Calculated properties

compound  symmetry  system  method  remark  result
LaLu3Co2Sn5  Cm  -  PET-OMat-S (machine-learned potential)  -  mean atomic volume 23.5 Å³/atom
Sr2Mg6Zn3  P31m  neutral Sr vacancy, 33-atom cell  SOGGA  -  near-Fermi-level density of states (DOS, window half-width ≈ 0.4 eV) 0.610 states/eV per atom
auricupride (AuCu3)  -  copper-site niobium (Nb(Cu)), 1 in 24  rev-vdW-DF2  doubtful: it includes the strain energy of another functional's geometry  substitution energy 0.91 eV
Mg5CuZn4  P4/mmm  neutral magnesium antisite on the zinc site (Mg(Zn)) (14-fold site), 40-atom cell  r²SCAN  -  average displacement of first-nearest-neighbor atoms away from the defect site 0.051 Å; maximum displacement of a host atom from its unrelaxed position 0.165 Å
Ca2Rh(111) surface  Fm-3m  15.7 Å film  HSE06  doubtful: it includes the strain energy of another functional's geometry  surface energy per unit area 0.53 J m⁻²
Cd2OSe(100) surface  Cmc21  9.3 Å film  r2SCAN+D3(BJ)-ATM  -  computed band gap 1.07 eV
BaLa2Zn3(101) surface  P4/mmm  14.3 Å film  PET-MAD-S 1.6 (machine-learned potential)  -  surface energy per unit area 0.84 J m⁻²
Ca2PtAu(110) surface  P4/mmm  5.0 Å film  r²SCAN  -  computed band gap 0.00 eV
Pd3ZnO6  Cmmm  -  HSE06  -  computed largest E_g near the Fermi energy 1.084 eV; computed electronic gap between occupied and empty levels 1.084 eV
GeSe  -  germanium-site aluminum (Al(Ge)) in a sheet, 11.1% Al  HISS  doubtful  total magnetic moment per cell 1 μB
Sc4Nb4Bi3As  Amm2  -  r²SCAN  -  ρ_calc 8.120 g/cm3; nearest-neighbor distance averaged over all atoms 2.879 Å; a-axis lattice constant 5.791 Å; unit-cell parameter b 5.792 Å; lattice parameter c 15.28 Å; average distance from Bi to its 9 nearest neighbors 2.965 Å
Rb2TeBr4I2(101) surface  I4/m  6.4 Å film  BEEF-vdW  -  computed direct band gap 2.376 eV
Co2Ni  -  (001) film, about 10 Å thick ({100} on the underlying cubic axes), with Ru for the outermost Co  HSE06  -  computed band gap 0.00 eV
Rh2AgZn3  P4/mmm  neutral silver antisite on the rhodium site (Ag(Rh)), 24-atom cell, from the pure elements  PBEsol  -  defect formation enthalpy ΔH_f 0.63 eV
BaScAuSe3(010) surface  P21/m  10.2 Å film  HISS  -  computed band gap 2.17 eV
TiCu2Al  P4mm  -  r²SCAN  -  near-Fermi-level density of states (DOS, window half-width ≈ 0.4 eV) 0.424 states/eV per atom